First-principles data

When hexagonal B2As4O9 [P63, hexagonal] is calculated with HSE06, the calculated direct gap E_g^dir is 4.77 eV.
When SbOBr [P21/m] is calculated with HSE06, the calculated direct gap E_g^dir is 2.61 eV.
When triclinic mercury(I) perrhenate (HgReO4) [P-1, triclinic] is calculated with HSE06, the calculated direct gap E_g^dir is 3.65 eV.
When orthorhombic scandium(III) telluride (Sc2Te3) [Fddd, orthorhombic] is calculated with HSE06, the calculated direct gap E_g^dir is 0.60 eV.
We ran HSE06 on SrBe3O4 [P-62c] and found that its calculated direct gap E_g^dir is 5.73 eV.
We ran HSE06+D3 on rhombohedral ZnBaBO3 [R-3m, rhombohedral] and found that its calculated direct gap E_g^dir is 3.75 eV, its ρ is 4.64 g/cc and its decomposition energy ΔE_d (compound minus competing phases) is 95 meV per atom.
We ran HSE06 on monoclinic tellurium diiodide (TeI2) [C2/m, monoclinic] and found that its calculated direct gap E_g^dir is 0.87 eV.
When monoclinic LiAlC2N4 [C2/m, monoclinic] is calculated with HSE06, the calculated direct gap E_g^dir is 5.05 eV.
We ran HSE06 on CaIn2SnO6 [R3] and found that its calculated direct gap E_g^dir is 3.54 eV, its ρ is 6.27 g/cc and its decomposition energy ΔE_d (compound minus competing phases) is 29 meV per atom.
We ran HSE06 on tetragonal Bi6O4S5 [I4/mmm, tetragonal] and found that its calculated direct gap E_g^dir is 1.26 eV.
We ran r2SCAN+rVV10 on Bi2InSe4I [R3m] and found that its calculated direct gap E_g^dir is 1.31 eV.
We ran HSE06 on hexagonal BeBa3O3Te [P63/mmc, hexagonal] and found that its calculated direct gap E_g^dir is 4.02 eV.
When monoclinic Ti9Zr5S28 [P2/m, monoclinic] is calculated with HSE06, the calculated direct gap E_g^dir is 1.03 eV.
When Tl4CaO3 [R-3m] is calculated with HSE06, the calculated direct gap E_g^dir is 1.38 eV, the ρ is 8.65 g/cc and the decomposition energy ΔE_d (compound minus competing phases) is 2 meV per atom.
When monoclinic Bi2TlF7 [Cm, monoclinic] is calculated with r2SCAN, the calculated direct gap E_g^dir is 4.36 eV.
We ran HSE06 on Rb3NaGe4 [Cc] and found that its calculated direct gap E_g^dir is 1.62 eV.